Simulation summary

Compound, System, Functional, Remark, Result
reaction Ru(MeCp)2* → Ru(cyclo[C(CH2)CHCHCHCH])(MeCp)* + H* on Ru(0001) precovered with 7.5 O per nm², periodic surface cell of 1.59 square nanometres, RPBE//rev-vdW-DF2, "the barrier may be too high, as the path starts above the reactants' lowest state; any barrier to entering the layer is left out", apparent activation energy relative to the gas-phase reactant 1.64 eV
reaction Ir(MeCp)(cod)* → Ir(cyclo[C(CH2)CHCHCHCH])(cod)* + H* on Ir(111) precovered with 5.6 CO per nm², "1.61 nm² cell, cod: 1,5-cyclooctadiene", rev-vdW-DF2, this method missed its lab check on clean surfaces' barriers; any barrier to entering the layer is left out, apparent activation energy relative to the gas-phase reactant -0.39 eV
reaction MoH2Cp2* → MoHCp2* + H* on Si-terminated tetragonal MoSi2(112) precovered with 6.1 Cl per nm², periodic surface cell of 1.65 square nanometres, r²SCAN+rVV10//rev-vdW-DF2, "the same calculation in rev-vdW-DF2 missed its lab check on clean surfaces' barriers; the surface itself rearranges; the layer rearranges into a higher form than its reference, and a lower one may exist; the search may have missed a lower arrangement of the layer; may include a further rebuilding of the surface; getting through the layer probably has a higher barrier", apparent activation energy relative to the gas-phase reactant -0.61 eV
reaction Rh(Me-amd)(CO)2* → Rh(Me-amd)(CO)* + CO* on Rh(111) precovered with 10.2 H per nm², "1.57 nm² cell, Me-amd: N,N'-dimethylacetamidinate", r²SCAN+rVV10//rev-vdW-DF2, the same calculation in rev-vdW-DF2 missed its lab check on clean surfaces' barriers; the slab's lower magnetic state isn't used, apparent activation energy relative to the gas-phase reactant -3.75 eV; difference in gas-referenced transition-state energy between the covered and clean surfaces (covered − clean) 0.21 eV
the reaction SiH4* → SiH3* + H* on Mo(110) precovered with 6.2 I per nm², 1.12 nm² cell, rev-vdW-DF2, this method missed its lab check on clean surfaces' barriers; any barrier to entering the layer is left out; the saddle is mainly another motion than the bond's breaking, apparent activation energy relative to the gas-phase reactant -0.12 eV
the reaction Si3H8* → SiH3SiH2SiH2* + H* on Si-terminated MnP-type RhSi(011) (axes b < a < c) precovered with 4.4 PF3 per nm², 1.58 nm² cell, rev-vdW-DF2, this method missed its lab check on clean surfaces' barriers; the saddle has no imaginary mode on a rigid slab; any barrier to entering the layer is left out, apparent activation energy relative to the gas-phase reactant -0.35 eV
the reaction Ti(N(CH3)2)2Cl2* → Ti(CH3NCH2)(N(CH3)2)Cl2* + H* on Al-terminated Al3Ti(110) precovered with 2.9 N(CH3)2 per nm², 1.4 nm² cell, RPBE//rev-vdW-DF2, "the program warned about an electronic state; the layer rearranges into a higher form than its reference, and a lower one may exist", apparent activation energy relative to the gas-phase reactant 3.63 eV; difference in gas-referenced transition-state energy between the covered and clean surfaces (covered − clean) 2.09 eV
reaction AlH(CH3)2* → AlH(CH3)* + CH3* on Al-terminated γ-TiAl(110) precovered with 10.2 CH3 per nm², periodic surface cell of 1.37 square nanometres, optB88-vdW//rev-vdW-DF2, "the same calculation in rev-vdW-DF2 missed its lab check on clean surfaces' barriers; the layer has a lower arrangement that the search missed; the surface itself rearranges; the layer rearranges into a higher form than its reference, and a lower one may exist; may include a further rebuilding of the surface", apparent activation energy relative to the gas-phase reactant 2.47 eV
RuCl₂(CO)₃* → RuCl(CO)₃* + Cl* step on Al-terminated RuAl(100) at a CH₃ precoverage of 5.6 nm⁻², periodic surface cell of 1.07 square nanometres, rev-vdW-DF2, "this method missed its lab check on clean surfaces' barriers; the layer rearranges into a higher form than its reference, and a lower one may exist; any barrier to entering the layer is left out", apparent activation energy relative to the gas-phase reactant -2.24 eV
SiHCl₃* → SiHCl₂* + Cl* on the Ni-terminated (100) surface of δ-Ni₂Si (b < a < c setting) with 5.7 CO/nm² preadsorbed, periodic surface cell of 1.05 square nanometres, RPBE//rev-vdW-DF2, "the saddle has no imaginary mode on a rigid slab; the layer rearranges into a higher form than its reference, and a lower one may exist; the barrier may be too low, as DFT didn't follow the whole path", apparent activation energy relative to the gas-phase reactant 1.49 eV; difference in gas-referenced transition-state energy between the covered and clean surfaces (covered − clean) 1.81 eV
the reaction SiH2I2* → SiHI2* + H* on Co/Si-terminated CoSi(100) precovered with 0.6 iPr-dad per nm², "1.56 nm² cell, iPr-dad: 1,4-diisopropyl-1,4-diazabutadiene", optB88-vdW//rev-vdW-DF2, the same calculation in rev-vdW-DF2 missed its lab check on clean surfaces' barriers, apparent activation energy relative to the gas-phase reactant -2.29 eV